Computed values

According to hybrid DFT (HSE06), a single Ge vacancy in the near-interface region of GeO₂ on (001)-oriented Ge (interface 2, depth 0.1 Å into a-GeO₂, CN(Ge) = 1, CN(O) = 3) (remark: one site in one model; one charge is only metastable; includes a wider rearrangement of the stack; the carrier is trapped on other atoms nearby; not converged with the cell's size; this method missed its lab check; includes rebonding) has a configuration-coordinate difference ΔQ between the +2 and +1 charge states of 10.9 amu^½ Å.
At the hybrid DFT (HSE06) level, Ru on Al's site in wurtzite AlN (space group P63mc) (charge -1, spin 1, about C3v symmetry, nucleus: N with 3 Al at 1.86 Å and 1 Ru at 2.13 Å, 2.13 Å from the atom with the most spin) (remark: the ground state is unsure) shows a p-projected spin magnetization within the atom's PAW sphere of -0.008 electrons.
According to r²SCAN ΔSCF on HSE06 geometries, a Ge atom (bonded to 2 Si at 2.40 to 2.41 Å and 1 Ge at 2.58 Å; 2.0 Å from the defect's centre; 8.1 Å into the Si0.75Ge0.25 from the other interface) at a Si vacancy (charge 0; 8.9 Å into the Si0.75Ge0.25 from the interface) in a stack of SiO₂-capped Si₀.₇₅Ge₀.₂₅(001) pseudomorphically strained to silicon (remark: atoms' shifts narrowly missed their lab check; one small model of the interface; the alloy is an ordered stand-in) has a Ge 2p CLS vs. the mean BE in the defect-free Si₀.₇₅Ge₀.₂₅ interior of -0.05 eV.
According to PBEsol on r²SCAN geometries, an extra W atom in hydrogenated amorphous silicon, with 10% H (charge +1, Fermi level at mid-gap, mean over cells' lowest sites) (remark: not checked against measurements; a learned potential made the glass; charge or spin leaves the guest in some cells) has a solution energy relative to bulk W of 0.13 eV and an insertion energy relative to an isolated W atom of -9.01 eV.
According to rev-vdW-DF2//r²SCAN+rVV10, the ligand transfer F* + SiCl4 → Cl* + SiFCl3, which hands Cl to a top In atom (originally bonded to 3 O and 3 F) on fluorinated In₂O₃(111) surface of the bixbyite phase at a F coverage of 3.4 nm⁻² (lateral cell area of 1.78 nm²) (remark: r2SCAN+rVV10 missed its lab check on barriers; the reagent may bind far more strongly at the surface's O) has a forward activation barrier starting from the adsorbed reactant of 0.84 eV and an overall energy barrier, desorption included (largest energy rise from any state to any later state) of 0.84 eV.
According to HISS, a Ga vacancy near the interface of pseudomorphic Al0.5Ga0.5N on GaN(0001) (1.6 Å into the GaN from interface 2, the N face, (000-1), of GaN against Al0.5Ga0.5N, at a site bonded to 4 N) (remark: one site in one model; a metastable level in HSE06; a broken-symmetry spin state; the same calculation in HSE06 missed its lab check) has a (+1/0) charge transition level above the VBM of GaN of 1.25 eV.
At the DFT (r2SCAN) level, an O atom (bonded to 3 Ga; 2.76 Å from the defect) (the higher in coupling of 2 such) at an O vacancy holding one H (charge +1; as H on metal; the missing O was bonded to 3 Ga; nearest metals Ga at 1.9 Å, Ga at 2.2 Å, Ga at 2.6 Å, Ga at 2.7 Å and Ga at 2.9 Å) in amorphous Ga₂O₃ (a-Ga₂O₃) (remark: such values missed their lab check; a learned potential made the glass) shows a ¹⁷O quadrupolar coupling constant C_Q of 5.27 MHz and a quadrupolar asymmetry of 0.31.
According to optB88-vdW on rev-vdW-DF2 geometries, an ordered monolayer of the thiol C12H23F3S (R-SH → RS* + ½ H2, R = 12,12,12-trifluorododecyl) on bare (100) surface of TiN (remark: this kind of calculation missed its lab check) has a packing density with the lowest energy per molecule among 3.2, 3.74 and 4.48 of 4.48 molecules/nm².
According to r²SCAN+rVV10, the reaction Sb (adatom) + As (top layer) → Sb (top layer) + As (adatom) (incorporation of an adatom) on clean InAs(110) surface (1.57 nm² slab cell) has an avg. Sb-substrate bond distance (adatom) of 2.97 Å and a mean Sb-host bond distance (Sb in the surface layer) of 2.80 Å.
According to DFT (r2SCAN), interstitial chromium (Crᵢ) diffusion in zinc blende BN (path: the lowest for long-range travel, charge +2) (remark: not checked against measurements) has an energy barrier to migration with the cell volume changed hydrostatically by -1.5% of 2.344 eV, an energy barrier to migration with the cell volume changed hydrostatically by +1.5% of 2.222 eV, an E_m at -2% biaxial (001) in-plane strain, most favourable orientation of 2.360 eV, an E_m at +2% biaxial (001) in-plane strain, most favourable orientation of 2.120 eV and a minimum hopping barrier among orientations at ε = +1% under uniaxial stress σ ∥ [110] of 2.227 eV.
According to RPBE//rev-vdW-DF2, the decomposition of HI* to H* and I* on the (10-12) surface of NbSi₂, Si-terminated and precovered with 5.2 I per nm² (simulation cell of 1.53 nm² in the surface plane) (remark: the surface itself rearranges; the saddle is mainly another motion than the bond's breaking) has an E_TS − E_IS, with the adsorbed reactant as initial state of 0.22 eV, a reverse activation barrier from the separately adsorbed products of 1.31 eV and an E_TS(covered) − E_TS(clean), both relative to the gas phase of -0.02 eV.
At the harmonic transition-state theory on optB88-vdW//rev-vdW-DF2 level, the reaction Cu(iPr-amd)* → Cu(CH3CH(CH3)NC(CH3)NC(CH3)CH3)* + H* on Al/Cu-terminated θ-CuAl2(101) (iPr-amd: N,N'-diisopropylacetamidinate) (remark: the same calculation in rev-vdW-DF2 missed its lab check on barriers) shows a log10(k_f/s⁻¹) at 200 °C of 0.0, a log10(k_f/s⁻¹) at 300 °C of 2.5, a log10(k_f/s⁻¹) at 400 °C of 4.2, a log10 of the reverse rate constant in s⁻¹ at 300 °C, per site at unit coverages of 5.0 and a log10 of the reaction probability per incident gas molecule at 300 °C of 0.0.
At the PBE0-D3(BJ)/SMD//B3LYP-D4 level, the aqueous cleavage of the Si-N bond of SiF3-NHSiF3 (a cluster model of silicon nitride) by HF (3 further explicit waters, etchant at 1 mol/L, associative path) (remark: this method missed its lab check; ωB97M-V's Si-N barriers are far below those from measured etch rates) shows a Gibbs energy of activation at 25 °C taken as the largest increase from the reactants or any preceding minimum of 37.0 kJ mol⁻¹ and a log10 of the Eyring rate constant per bond (s⁻¹) at 25 °C and 1 M etchant of 6.3.
At the ωB97M-V/SMD//B3LYP-D4 level, the third transition state in the aqueous oxidation of the Si-Si bond of Si(OH)3-Si(SiH3)3 (a cluster model of silicon) by peracetic acid (3 further explicit waters, etchant at 1 mol/L, multistep oxidation; at this point: Si-O forms, Si-Si breaks, O-O breaks and H transfer) shows a Wiberg bond order between the central Si and the leaving Si of 0.67, an intrinsic atomic orbital partial charge on the central silicon atom of 1.61 e and a partial charge on the leaving silicon from intrinsic atomic orbital analysis of -0.22 e.
At the r²SCAN-D4/SMD//B3LYP-D4 level, the rupture of the Zr–N bond of Zr(OH)₃-NHZr(OH)₃ (a molecular model of the oxidised surface of zirconium nitride) by the HF₂⁻ anion in water (with 3 extra explicit water molecules and 1 M etchant, route where the new group first attaches to the metal) (remark: this method missed its lab check; includes the metal's uptake of water; the metal may hold too few waters; forms with a further bridge, which can be much lower, were left out) shows a Gibbs energy ΔG of the post-reactive complex relative to the reactants at infinite separation (25 °C) of -271.6 kJ mol⁻¹.
According to LAK with a full core hole on r²SCAN geometries, an O atom (neighbours In at 2.01 Å (which has 4 O), In at 2.11 Å (6 O), In at 2.13 Å (6 O)) in amorphous In-Ga-Zn oxide (In:Ga:Zn = 2:1:1) (defect-free, quenched sample 7, 1 eV broadening, energy scale calibrated to ZnO's measured peak) (remark: not checked against measurements; a learned potential made the glass) has an O K-edge XANES peak height (absolute cross section, peak 1 of 4) of 0.94 Mb, a X-ray absorption cross-section σ at the 2nd of 4 O K-edge peaks of 0.60 Mb, a photoabsorption cross-section σ at the 3rd of 4 O K-edge peaks of 0.75 Mb and a cross section at the 4th of 4 maxima in the O K-edge XANES of 0.42 Mb.
According to DFT (r2SCAN), an O atom (bonded to 3 In; 2.87 Å from the defect) at an O vacancy holding one H (charge +1; as H on metal; the missing O was bonded to 2 In and 2 Zn; nearest metals In at 1.9 Å, Zn at 2.0 Å, Zn at 2.4 Å, In at 2.6 Å and Ga at 3.5 Å) in amorphous 5:1:3 indium-gallium-zinc oxide (remark: such values missed their lab check; a learned potential made the glass) has a ¹⁷O quadrupolar coupling constant C_Q of 5.03 MHz and a quadrupolar asymmetry of 0.21.
According to r²SCAN+rVV10, a wurtzite Al₀.₆₇Sc₀.₃₃N(0001) capacitor with short-circuited Pt(111) electrodes (8 cation planes thick, ordered alloy with zigzag chains of the rarer cation, fcc Pt strained to fit the film, abrupt single-domain model, with Ru in place of the metal of the electrode's first plane at its top interface) (remark: not checked against measurements; an electrode reconstructed) has an average electron barrier of the two contacts, poled up minus poled down of -0.10 eV, an energy difference between the two polarisation directions (upward minus downward) of 1.39 J m⁻² and a top-electrode voltage that equalises the energies of the two polarisation states (to first order) of -0.64 V.
At the DFT (r2SCAN) level, 3C-SiC (F-43m) with Cd on 3.12% of the C sites (1.5×10²¹ cm⁻³) (periodic array of neutral dopants, at the undoped r2SCAN lattice, no spin-orbit coupling) (remark: not checked against measurements; its carriers are neither clearly free nor bound) shows a calculated ⟨E_IB⟩ − E_V of the lowest majority-spin gap impurity band of 1.57 eV, a calculated bottom of the lowest in-gap impurity band (majority spin) above the VBM of 1.42 eV, a calculated upper edge of the lowest majority-spin in-gap impurity band above the VBM of 1.89 eV, an electron occupancy of the lowest spin-up (majority) impurity band in the gap of 100 %, a Cd-projected weight of the lowest spin-majority gap impurity band of 27 % and a fraction on the neighbours of Cd of the lowest majority-spin impurity band in the gap of 28 %.
At the DFT (r2SCAN) level, a Zn atom (bonded to 4 O; 3.94 Å from the defect) at an O vacancy (charge 0; the missing O was bonded to 2 In and 1 Ga; nearest metals Ga at 1.5 Å, In at 1.7 Å, In at 2.2 Å, Ga at 3.3 Å and Ga at 3.5 Å) in amorphous 1:1:2 indium-gallium-zinc oxide (remark: such values missed their lab check; a learned potential made the glass) shows a ⁶⁷Zn NMR quadrupolar coupling parameter C_Q of 19.1 MHz and a quadrupolar asymmetry of 0.58.
According to RPBE, Br trapped at a vacancy in Ni (space group Fm-3m) (ferromagnetic, Br next to 12 Ni) has a shortest Br-Ni interatomic distance of 2.59 Å and a distance from Br to the nearest ideal Ni lattice site (vacant) of 0.00 Å.
According to r²SCAN ΔSCF, an In atom (with a share of the trapped electrons; neighbours O at 2.11, 2.21, 2.30 and 2.38 Å; nearest metal Zn at 2.86 Å; 1.42 Å from the defect) at an O vacancy with one H 4.1 Å away (charge -1; as H on metal; the missing O was bonded to 1 In and 3 Zn; the metals nearest to the vacant site are In at 1.4 Å, Zn at 1.8 Å, Zn at 2.1 Å, Zn at 2.7 Å and Zn at 3.3 Å) in In-Zn-O in the amorphous phase (In:Zn at. ratio 1:3) (remark: not checked against measurements; a learned potential made the glass; it may ionize in a larger cell; metals trap two of the electrons, and in HSE06 such forms are almost never as stable as charge +1; without the cell's charged background, about 0.2 eV higher per unit of positive charge) has a core-electron binding energy shift ΔCEBE of In 3d from the In mean in the defect-free film of -0.54 eV.
According to ωB97M-V/SMD//B3LYP-D4, the first intermediate on the reaction profile for Sn-O bond breaking in water with H₃PO₄ as the etchant (SnO₂ represented by the Sn(OH)₃-OSn(OH)₃ cluster) (no further explicit waters, etchant at 1 mol/L, a path on which the metal first binds the new group; at this point: with the bond whole and a new group other than water on the metal) has a Sn–O(leaving group) Wiberg bond index of 0.69, an intrinsic atomic orbital partial charge on the central tin atom of 2.01 e and a partial charge on the leaving oxygen from intrinsic atomic orbital analysis of -1.02 e.
At the DFT (r2SCAN) level, an O atom (bonded to 2 Ga and 1 Zn at 1.81 to 2.02 Å) in Ga-Zn-O in the amorphous phase (Ga:Zn at. ratio 5:1) (defect-free quenched configuration #8) (remark: such values missed their lab check; a learned potential made the glass) shows a ¹⁷O quadrupolar coupling constant C_Q of 5.45 MHz and a quadrupolar asymmetry of 0.27.
According to RPBE//rev-vdW-DF2, Ti(CH₃)Cl₃ on Al-terminated Al₃Ti(110) (remark: the same calculation in rev-vdW-DF2 missed its lab check) has an adsorption energy E_ads (negative = bound) of -0.92 eV and a formation energy taking Ti(s), CH₄(g), HCl(g) and H₂(g) as the reference states of -3.74 eV.
According to r²SCAN+rVV10, a single Ir adatom on 1.5% biaxially tensile-strained Al(111) has a ΔE(hcp − fcc) of -0.288 eV.
At the TASK level, a vacant N site near the interface of Si₃N₄ on both polar faces of GaN (6.0 Å from the Si₃N₄/N-face GaN(000-1) interface (interface 2), on the GaN side) (remark: one site in one model; one charge is only metastable; the same calculation in HSE06 missed its lab check) shows a (+3/+2) charge transition level above the VBM of GaN of -0.14 eV, a (+3/+1) charge transition level above the VBM of GaN of -0.20 eV and a (+2/+1) charge transition level above the VBM of GaN of -0.25 eV.
According to PBEsol ΔSCF on r²SCAN+rVV10 geometries, a C atom (bonded to 3 H and Al) of intact adsorbed AlMeCl2 on adsorbate-free Cu(111) (adsorption density 1.14 nm⁻²) (remark: its lab check passed, but had no case like this) has a C 1s core-level binding energy relative to E_F (calibrated against one experimental peak) of 283.10 eV.
According to hybrid DFT (HSE06), the oxygen–zinc complex (O_{P}–Zn_{Ga}) in zinc blende GaP (space group F-43m) (charge -1, spin 1/2, about Cs symmetry, nucleus: P with 4 Ga at 2.35 to 2.38 Å, 2.38 Å from the atom with the most spin, mean of 2 alike) (remark: this charge is never the stable one) has a Voronoi atomic spin population ρ of 0.060 electrons, an atomic s spin population ρ_s (PAW sphere) of 0.006 electrons, a p-projected spin magnetization within the atom's PAW sphere of 0.020 electrons and an integrated d spin density inside the atomic PAW sphere of 0.004 electrons.
According to r²SCAN on HSE06 geometries, the silicon–vacancy complex (Si_{La}–V_{O}) in hexagonal La₂O₃ (charge 0, spin 1/2, on the O site with 4 La at a mean 2.39 Å, about Cs symmetry, nucleus: O with 4 La at 2.36 to 2.41 Å, 4.66 Å from the atom with the most spin) (remark: this charge is never the stable one) has a Voronoi atomic spin population ρ of 0.026 electrons.
At the hybrid DFT (HSE06) level, chlorine at the oxygen position (Cl_{O}) in cubic Y₂O₃ (charge 0, spin 1/2, about C1 symmetry, nucleus: Y with 6 O at 2.24 to 2.38 Å, 3.65 Å from the atom with the most spin) shows a Voronoi atomic spin population ρ of 0.112 electrons, an atomic s spin population ρ_s (PAW sphere) of 0.004 electrons, a p-projected spin magnetization within the atom's PAW sphere of 0.018 electrons, an integrated d spin density inside the atomic PAW sphere of 0.052 electrons and a f-electron spin density integrated over the atomic PAW sphere of 0.004 electrons.
At the r²SCAN ΔSCF on r²SCAN+rVV10 geometries level, a C atom (bonded to 3 H and Al; C-Al 1.95 Å) of intact adsorbed AlMe2(OiPr) on dried amorphous SiO₂ surface with strained, exposed Si and a free OH density of 1.4 nm⁻² (adsorption density 0.69 nm⁻²) (remark: not checked against measurements; one small patch, and a learned potential made the glass; the surface is metastable, as it has a lower form; at best metastable, as a reacted form is lower) shows a core-level C 1s binding-energy shift (relative to C bonded to 3 H and Al in gaseous AlMe2(OiPr), 1.95 Å from its heavy neighbour) of -0.04 eV, an initial-state part of the C 1s shift (relative to C bonded to 3 H and Al in gaseous AlMe2(OiPr), 1.95 Å from its heavy neighbour) of 0.57 eV and a final-state (screening) part of the C 1s shift (relative to C bonded to 3 H and Al in gaseous AlMe2(OiPr), 1.95 Å from its heavy neighbour) of -0.61 eV.